DFT results

ferroelectric orthorhombic HfO2, complex of hafnium-site lanthanum and hydrogen in an interstitial position (La_Hf–H_i), charge +1, spin 1/2, about C1 symmetry, nucleus: Hf with 7 O at 2.02 to 2.29 Å, 2.09 Å from the atom with the most spin | PBEsol on HSE06 geometries (remark: a lower, rearranged state exists; the electron may be partly the host's own) | net spin on the atom (in its Voronoi cell) -0.007 electrons
amorphous In-Ga-Zn-O (In:Ga:Zn = 10:1:1), O atom (bonded to 3 In; 3.73 Å from the defect) at an O vacancy (charge +2; the missing O was bonded to 3 In and 1 Ga; nearest metals Ga at 2.0 Å, In at 2.3 Å, In at 2.4 Å, In at 2.9 Å and In at 3.5 Å) | LAK on r2SCAN geometries (remark: such values missed their lab check; a learned potential made the glass; includes a lasting rearrangement of the glass) | quadrupole coupling C_Q of ¹⁷O 4.80 MHz